Task: estimate the r²SCAN+rVV10 result for LaHTe in P-6m2, no. 187.
Answer: net spin moment 0.00 μB/atom

Task: estimate the r²SCAN result for Rb₂AuSn in I-42m, no. 121.
Answer: density 4.35 g/cm3, signed distance to the hull of all other phases (positive above) 74 meV per atom and cohesive energy E_c 2.33 eV per atom